Simulation summary

Crystal  Space group  expt.  Method  Result
monoclinic NbOBr2Cl  C2  -  vdW-DF3-opt2  atomic volume 27 Å³ per atom
Cd2TeSe  R3m  -  r2SCAN+rVV10  total magnetic moment per atom 0.0 Bohr magnetons per atom
trigonal barium gadolinium gold germanide BaGdAu2Ge2  P-3m1  -  r2SCAN meta-GGA  total magnetic moment per atom 0.0 Bohr magnetons per atom
monoclinic lithium manganese chromium fluoride LiMnCrF6  P2/c  LiMnCrF6 (phase not stated): saturation moment per atom 0.456 μB (4.2 K)  DFT (PBE)  total magnetic moment per atom 0.9 Bohr magnetons per atom